* CoTaTe₂ in P3m1, trigonal: r2SCAN+rVV10 Te 5p orbital occupancy per atom 4.3, centre of gravity of the occupied Te 5p states with respect to the top of the valence band -3.51 eV